According to r2SCAN, Te grain-boundary diffusion in fcc Ag along the Σ5 (310)[001] symmetric tilt boundary (remark: this method missed its lab check) has a solute segregation energy from the preferred site in bulk silver (negative for binding) of -0.64 eV.